First-principles data

Q: What does DFT (PBE) give for a neutral vacancy on the chlorine sublattice (VCl) (site 3 of 3) in tetragonal K<sub>3</sub>Mn<sub>2</sub>Cl<sub>7</sub> (space group I4/mmm) (24-atom cell)?
A: The total magnetization of the cell is 19 μ_B and the max. atomic spin moment m<sub>s</sub> is 4.093 μ_B.

Q: What does RPBE give for ruthenium at the titanium position (RuTi) in a sheet of Ti<sub>2</sub>Cl<sub>3</sub>Br<sub>3</sub> (1 in 8)?
A: The total magnetization of the cell is 6 μ_B and the max. atomic spin moment m<sub>s</sub> is 0.780 μ_B.